First-principles data

Formula  Symmetry  Functional  Θ_D (elastic) [K]
molybdenum boride (Mo₂B₃)  Imm2, no. 44  HSE06  849.3
intermetallic PdNiGaAl  P4mm, no. 99  HSE06  367.6
magnesium lanthanum bismuth oxide (Mg₂LaBiO₆)  R-3, no. 148  HISS  493.2
indium gallium phosphide (In₂GaP₃)  Cmc2₁, no. 36  GFN1-xTB (tight binding)  301.5